DFT results

Ru(0001) (clean surface), (cyclopentadienyl)trimethoxohafnium adsorbed on a full inhibitor layer of aniline (bound by aniline → C6H6N* + ½ H2; 1.9 per nm²), less one molecule per cell,, 1.57 nm² surface unit cell
functional: r²SCAN+rVV10
shortest distance from the molecule's Hf to the surface's Ru: 3.12 Å
shortest distance from the molecule's O to the surface's Ru: 2.15 Å
height of the precursor's Hf above the undisturbed layer's top heavy atom: 0.6 Å
net Bader charge of the adsorbed molecule: -0.12 e